{"compound": "Ni(Me-amd)2 → SiH₃CH₃ thermal ALD cycle for NiSi on Ni/Si-terminated NiSi(010) (axes b < a < c)", "system": "doses: 10 Pa for 2 s then 100 Pa for 10 s, with 5 s purges, Me-amd: N,N'-dimethylacetamidinate", "method": "a mean-field microkinetic model on rev-vdW-DF2 (worse than guessing on published processes)", "remark": "this model missed its lab check; growth from the precursor alone may be false; the precursor already loosens a ligand as it lands; the model has no sink for the precursor's carbon, so any that stays limits growth; saturation is unsure, as dense layers rebuild the surface; by-products leave only because the model's crowding weakens their binding; unlimited, CVD-like growth from an endless supply of gas, off the film's composition, with solid C favoured", "net Ni growth per cycle (400 °C) [atoms/nm²]": 7900, "net Si growth per cycle (400 °C) [atoms/nm²]": 16000}
{"compound": "Ni grown by thermal ALD on Ni(111) from Ni(dmap)2/B₂H₆", "system": "doses: 10 Pa for 2 s then 100 Pa for 10 s, with 5 s purges, dmap: 1-dimethylamino-2-propoxide", "method": "a mean-field microkinetic model on RPBE//rev-vdW-DF2 (worse than guessing on published processes)", "remark": "this model missed its lab check; the model has no sink for the precursor's carbon, so any that stays limits growth; saturation is unsure, as dense layers rebuild the surface; no growth of Ni, with solid B favoured; that may be false, as this functional puts deposition too far uphill", "net Ni growth per cycle (100 °C) [atoms/nm²]": 0.00, "net Ni growth per cycle (200 °C) [atoms/nm²]": 0.00, "net Ni growth per cycle (300 °C) [atoms/nm²]": 0.00, "net Ni growth per cycle (400 °C) [atoms/nm²]": 0.00}